Simulation summary

At the r2SCAN on HSE06 geometries level, Ti_Hf in polar orthorhombic hafnium(IV) oxide (Pca2_1) (charge -2, spin 1, about C1 symmetry, nucleus: O with 2 Hf at 2.03 to 2.04 Å and 1 Ti at 2.15 Å, 2.15 Å from the atom with the most spin) (remark: the electron may be partly the host's own; the sign means little, as η is near 1) shows a ¹⁷O NQCC of 1.21 MHz.
According to r2SCAN with semicore states, an O atom (bonded to 4 Ga at 1.87 to 2.18 Å) in amorphous In-Ga-O with In:Ga = 1:5 (quenched sample no. 8, free of defects) (remark: such values missed their lab check; a learned potential made the glass) has a C_Q(¹⁷O) of -2.61 MHz.
At the PBEsol ΔSCF on r2SCAN geometries level, the F_O-Ti_Zr associate in monoclinic zirconium(IV) oxide (P2_1/c) (charge +1, on the O site with 3 Zr at 2.05 to 2.16 Å, atom: F with 1 Ti at 2.14 Å, 2 Zr at 2.21 to 2.30 Å and 5 O at 2.48 to 2.75 Å, part of the defect) (remark: such values missed their lab check, which had only other elements) shows a F 1s BE shift referenced to the fluorine-on-oxygen defect with charge +1 of -0.47 eV.
At the RPBE//rev-vdW-DF2 level, Rh(EtCp)(CO)2 adsorbed on Rh(111) precovered with 5.7 NH per nm² (simulation cell of 1.57 nm² in the surface plane) (remark: the same calculation in rev-vdW-DF2 missed its lab check on clean surfaces) shows an adsorption energy E_ads (negative = bound) of -0.15 eV.
At the HISS level, interstitial Ni in α-Al2O3 (R-3c) (net spin 1 μB at charge +1 and 0 μB at charge 0) shows a configuration-coordinate difference ΔQ between the q = +1 and q = 0 equilibrium geometries of 6.46 amu^½ Å and a largest atom displacement on changing charge state, +1/0 of 0.77 Å.
According to r2SCAN molecular dynamics, the recoil ejection of F from the surface of (111)-oriented Si slab terminated with one Cl per top atom and then given 7.8 F-for-Cl substitutions per nm² (fluorine at the very top of the slab, attached through 1 F–Si bond, recoiling perpendicularly outward, 0 K, 1.15 nm² cell) (remark: this method missed its lab check on differences between elements' cohesive energies; from the kinematics of one elastic head-on hit from behind, so not a sputtering threshold) has a lowest helium ion kinetic energy that can impart the threshold recoil of 11.6 eV, a lowest neon ion kinetic energy that can impart the threshold recoil of 6.68 eV, a lowest argon ion kinetic energy that can impart the threshold recoil of 7.64 eV, a lowest krypton ion kinetic energy that can impart the threshold recoil of 11.1 eV, a lowest xenon ion kinetic energy that can impart the threshold recoil of 15.1 eV and a threshold electron energy for knock-on ejection of 54.9 keV.
According to r2SCAN+rVV10, the band of the antisymmetric Mo-O stretch of O bonded to C and three Mo (one mode per cell) at the reacting site before the step OMe* → O* + CH3* (earlier: OMe is adsorbed alone) on bare Mo(110) (1.1 nm² cell) (remark: not checked against measurements) has an IR intensity per cell with the field normal to the surface of 0.0 km/mol.
According to r2SCAN+rVV10, a single Ni atom adsorbed on free-standing puckered GeS monolayer (remark: the same atoms are lower as another defect; not checked against measurements) has an E_f(q = 0), μ_Ni = μ(fcc Ni) of 1.38 eV.
According to DFT (r2SCAN), titanium trialuminide (I4/mmm) (D0₂₂, (001)[110] shear, other stress components relaxed) (remark: past the first instability in r2SCAN) has a relative volume change at 21% shear strain of 3.8 %, a relative volume change at 22.8% shear strain of 4.4 %, a relative volume change at 24.5% shear strain of 5.0 % and a relative volume change at 28% shear strain of 6.3 %.
According to optB88-vdW on rev-vdW-DF2 geometries, an ordered monolayer of the alkyne C12H5F17 (Ge-H* + R-C≡CH → Ge-CH=CHR*, R = 1H,1H,2H,2H-perfluorodecyl) on hydrogen-terminated germanium (111) surface with a single hydrogen atom on every outermost germanium atom (2.41 × 10¹⁴ molecules/cm², 1 per cell) (remark: this kind of calculation missed its lab check; such changes were mostly too negative) has a surface-dipole contribution to the work function change on coating (vacuum-level step, no band bending) of 0.64 eV.
According to LAK on r2SCAN geometries, a Zn atom (bonded to 5 O; 3.87 Å from the defect) at two interstitial H from a split H2 (charge 0; as one H on metal and a hydroxyl; the metals nearest to either H are Zn at 1.6 Å, Zn at 2.4 Å, In at 2.5 Å, Zn at 2.6 Å and In at 2.7 Å) in amorphous In-Zn-O with In:Zn = 2:1 (remark: such values missed their lab check; a learned potential made the glass) has a ⁶⁷Zn NQCC (C_Q) of 16.6 MHz.
According to HSE06-D3//r2SCAN+rVV10, W(NtBu)2(NMe2)2 adsorbed on bare wurtzite ZnO(10-10) (coverage 0.54 per nm², intact) (remark: not checked against measurements) has an adsorption energy (negative if bound) of -3.48 eV.
At the r2SCAN+rVV10 level, a C atom (bonded to 3 H and C; one of 3 alike) of intact adsorbed GaEt3 on clean cubic TaN(100) in a distorted geometry (adsorbed at a surface density of 0.65 × 10¹⁴ per cm²) (remark: the thin slab distorts; the surface is metastable, as it has a lower form) shows a smallest bonded C–H distance of 1.09 Å, a C-H bond length (max) of 1.10 Å, a carbon–carbon bond length of 1.53 Å and a Δz above the uppermost heavy atom of the adsorbate-free surface of 2.6 Å.
At the harmonic transition-state theory on r2SCAN+rVV10//rev-vdW-DF2 level, the reaction Al(CH3CH(CH2)CH3)2(acac)* → Al(CH3CH(CH2)CH3)2* + acac* on Al/Cu-terminated θ-CuAl2(101) (acac: acetylacetonate) (remark: the same calculation in rev-vdW-DF2 missed its lab check on barriers) shows a log10 of the reverse rate coefficient in s⁻¹ per surface site at 300 °C, for unit coverages of the reacting species of 10.4 and a reactive sticking coefficient at 300 °C (log10) of 0.0.
At the DFT (r2SCAN) level, an O atom (bonded to 2 In and 1 Ga; 3.17 Å from the defect) at interstitial H (charge -1; as a hydroxyl; nearest metals In at 2.4 Å, In at 2.7 Å, In at 2.8 Å, Ga at 2.9 Å and In at 3.4 Å) in amorphous In-Ga-Zn oxide (In:Ga:Zn = 10:1:1) (remark: such values missed their lab check; a learned potential made the glass; the structure isn't a minimum in HSE06; it may ionize in a larger cell; metals trap two of the electrons, and in HSE06 such forms are almost never as stable as charge +1; includes a lasting rearrangement of the glass) shows a C_Q(¹⁷O) of 5.22 MHz and a quadrupole asymmetry parameter η of 0.35.
At the rev-vdW-DF2 level, atomic hydrogen on the Si-terminated (011) surface of MnP-type RhSi (lattice axes b < a < c), precovered with 8.8 Cl atoms per nm² (simulation cell of 1.58 nm² in the surface plane) (remark: this method missed its lab check on clean surfaces) shows an E_f [reference species: H2(g)] of -0.35 eV and a ΔE_ads relative to the clean surface (positive = weaker adsorption) of -0.06 eV.
According to HISS, C_La in hexagonal lanthanum sesquioxide (total magnetic moment 1 μB for q = +2 and 0 μB for q = +1) (remark: the same atoms are lower as another defect; the host also self-traps holes; such values missed their lab check) has an optical ionization energy (vertical) for hole detrapping from charge +2 of 2.53 eV.
According to r2SCAN with semicore states, an In atom (bonded to 6 O at 2.09 to 2.39 Å) in amorphous In-Ga-O with In:Ga = 2:1 (quenched sample no. 7, free of defects) (remark: such values missed their lab check, which had only other elements; a learned potential made the glass) has a ¹¹⁵In NQCC (C_Q) of 100 MHz.
According to DFT (r2SCAN), Mg-doped GaAlAs2 (P-4m2, 3.12% of Al sites substituted, 3.4×10²⁰ cm⁻³) (ordered alloy supercell, periodic charge-neutral doping, pristine r2SCAN lattice constants, SOC not included) (remark: the same calculation in HSE06 missed its lab check) has an increase in the optical gap ΔEg,opt (undoped host, rigid bands, equal hole density) of 0.169 eV, an optical m* (undoped host, RBA, same hole density p) of 0.467 mₑ and an unscreened free-carrier plasma energy from rigid emptying of the undoped host's valence bands to the same hole concentration of 1.00 eV.
At the LAK on r2SCAN geometries level, an O atom (bonded to 2 In and 2 Zn; 2.92 Å from the defect) at interstitial H (charge -1; as H on metal; nearest metals Zn at 1.6 Å, Zn at 1.7 Å, Ga at 3.0 Å, Ga at 3.1 Å and Zn at 3.6 Å) in amorphous In-Ga-Zn oxide (In:Ga:Zn = 1:1:4) (remark: such values missed their lab check; a learned potential made the glass; usually not the lowest form at this charge) shows a C_Q(¹⁷O) of -1.84 MHz.
According to DFT (r2SCAN), Au_Si in zinc blende Si0.5Ge0.5 (ordered alloy, lowest-energy configuration for each charge state) (remark: the spin is unsure; not checked against measurements) has a minimum principal component of the elastic dipole tensor, charge state -1, Fermi level at the valence band maximum (positive for expansion) of -5.9 eV, a middle eigenvalue of the elastic dipole tensor, charge state -1, EF at the valence band maximum (positive for lattice expansion) of 7.0 eV and a highest principal component of the elastic dipole tensor, P_max (charge state -1, Fermi level at the valence band maximum, positive for expansion of the host) of 7.0 eV.
At the r2SCAN on HSE06 geometries level, the Al_C-v_C associate in cubic diamond (carbon) (charge 0, spin 1/2, about Cs symmetry, nucleus: C with 4 C at 1.54 to 1.56 Å, 2.46 Å from the atom with the most spin) (remark: in a test radical the isotropic part was over 25% off the all-electron value) shows a carbon-13 contact hyperfine coupling of 13.5 MHz and a ¹³C anisotropic hyperfine parameter b (A∥ = a + 2b) of 2.86 MHz.
According to harmonic transition-state theory on rev-vdW-DF2, the reaction Ni(acac)2* → Ni(acac)* + acac* on Ni/Si-terminated NiSi(111) precovered with 7.8 Ni per nm² (1.54 nm² cell, acac: acetylacetonate) (remark: this method missed its lab check on clean surfaces' barriers; the surface itself rearranges; DFT didn't follow the whole path; may be too fast, as any rise to the separated fragments isn't counted) has a lg(k_fwd/s⁻¹) at 200 °C of 5.2, a lg(k_fwd/s⁻¹) at 300 °C of 6.7, a lg(k_fwd/s⁻¹) at 400 °C of 7.7 and a reactive sticking coefficient at 300 °C (log10) of 0.0.
At the optB86b-vdW on r2SCAN geometries level, Na_i in columbium carbide (Fm-3m) (remark: not checked against measurements; it pushes an atom of C off its site) shows a heat of solution of Na from bulk sodium of 9.22 eV.